First-principles data

half-Heusler ScRhTe, Pt incorporated on the Rh sublattice, substituted fraction x = 1/8
functional: HSE
calculated largest spacing between adjacent energy levels near the Fermi level: 0.490 eV
calculated E_gap (HOMO-LUMO): 0.000 eV

MnGa2O4 (I-4)
functional: SCAN+rVV10
calculated largest spacing between adjacent energy levels near the Fermi level: 0.981 eV
calculated E_gap (HOMO-LUMO): 0.981 eV

Li5NbO5 (C2/c)
functional: vdW-DF-cx
calculated largest spacing between adjacent energy levels near the Fermi level: 4.028 eV
calculated E_gap (HOMO-LUMO): 4.028 eV

ordered inverse spinel Zn2TiO4, Fe incorporated on the Zn sublattice (4-fold site), substituted fraction x = 1/8
functional: DD-RSH-CAM
calculated largest spacing between adjacent energy levels near the Fermi level: 3.878 eV
calculated E_gap (HOMO-LUMO): 3.878 eV
net μ_spin per cell: 4 μB
largest local spin magnetic moment μ_spin: 3.609 μB
measured: undoped Zn2TiO4 (cubic inverse spinel, Fd-3m): optical gap = 3.56 eV (direct Tauc plot, phase assigned within multiphase powder, diffuse reflectance Tauc plot)

Hg3PI3 (Pm), Zn incorporated on the Hg sublattice (2-fold site), substituted fraction x = 1/12
functional: HSE
calculated largest spacing between adjacent energy levels near the Fermi level: 1.735 eV
calculated E_gap (HOMO-LUMO): 1.735 eV

zircon-type YVO4, Au incorporated on the Y sublattice, substituted fraction x = 1/6
functional: DD-RSH-CAM
remark: doubtful
calculated largest spacing between adjacent energy levels near the Fermi level: 3.195 eV
measured: undoped YVO4 (I41/amd): band gap = 3.5 eV (host of activated phosphor)

BiSbTe3, neutral vacancy on the Te sublattice (next to 3 Bi and 3 Sb) in a sheet, supercell of 20 atoms
functional: PBE0@PBE
calculated largest spacing between adjacent energy levels near the Fermi level: 1.123 eV
calculated E_gap (HOMO-LUMO): 1.123 eV

Mg2C3 (Pnnm), O substituting for C (5-fold site), 8.33% O
functional: TASK
calculated largest spacing between adjacent energy levels near the Fermi level: 2.271 eV
calculated E_gap (HOMO-LUMO): 2.271 eV

AlPO4 (Cmcm), neutral vacancy on the P sublattice, supercell of 48 atoms
functional: GGA-PBEsol
calculated largest spacing between adjacent energy levels near the Fermi level: 3.168 eV
calculated E_gap (HOMO-LUMO): 0.253 eV
measured: undoped AlPO4 (phase not stated): optical gap = 8.1 eV

Sc4InAlN6 (P2/m)
functional: LDA
calculated largest spacing between adjacent energy levels near the Fermi level: 0.728 eV
calculated E_gap (HOMO-LUMO): 0.728 eV

ordered Mg0.4Cd0.6S0.2Te0.8 (Cm)
functional: HSE
calculated largest spacing between adjacent energy levels near the Fermi level: 1.772 eV
calculated E_gap (HOMO-LUMO): 1.772 eV

CaSn2Se3 (C2/m), Sc incorporated on the Ca sublattice, substituted fraction x = 1/5
functional: r²SCAN
calculated largest spacing between adjacent energy levels near the Fermi level: 0.703 eV
calculated E_gap (HOMO-LUMO): 0.000 eV

Hf8AgAu7In8 (P-4m2), well-separated dopants
functional: HSE
calculated largest spacing between adjacent energy levels near the Fermi level: 0.465 eV
calculated E_gap (HOMO-LUMO): 0.465 eV
pair association energy (negative favors association): -0.003 eV

B4PAs2Sb (R3m)
functional: GFN1-xTB (tight binding)
calculated largest spacing between adjacent energy levels near the Fermi level: 0.853 eV
calculated E_gap (HOMO-LUMO): 0.853 eV

GaAl7N7As (Pm), Sc incorporated on the Al sublattice (site 1 of 7), substituted fraction x = 1/14
functional: r2SCANh
calculated largest spacing between adjacent energy levels near the Fermi level: 0.783 eV
calculated E_gap (HOMO-LUMO): 0.783 eV

rutile GeO2, Se incorporated on the Ge sublattice, 25% Se doping
functional: HISS
calculated largest spacing between adjacent energy levels near the Fermi level: 3.436 eV
calculated E_gap (HOMO-LUMO): 3.436 eV
measured: undoped GeO2 (rutile, P42/mnm): band gap = 4.68 eV